Calculated properties

r²SCAN+rVV10 gives SiMe2(NMe2)2 adsorbed on hydroxylated bixbyite Y2O3(111), with 3.1 bridging OH per nm² (not dissociated, surface concentration 0.52E14 cm-2) a shortest interfacial N-Y bond, adsorbate N to substrate Y of 2.75 Å, a largest Δr(Si–N) upon adsorption of 0.053 Å and a largest Δr(C–N) upon adsorption of 0.035 Å.